{"formula": "vacuum-separated Hf0.5Zr0.5O2 (001) slab containing 4 cation planes and constructed from the non-centrosymmetric orthorhombic structure (space group Pca2_1)", "case": "polar c axis, alternating Hf and Zr planes, 2 H2O adsorbed on each surface per 26 Å² cell, surfaces labeled by the as-cut polarization", "xc": "r2SCAN+rVV10", "remark": "not checked against measurements; the film left that phase as it relaxed, and what it became depends on the search", "average nearest-neighbour bond length in cation plane 1 starting from the polarisation's positive face [Å]": 2.128, "average nearest-neighbour bond length in cation plane 2 starting from the polarisation's positive face [Å]": 2.121, "average nearest-neighbour bond length in cation plane 3 starting from the polarisation's positive face [Å]": 2.121, "average nearest-neighbour bond length in cation plane 4 starting from the polarisation's positive face [Å]": 2.128}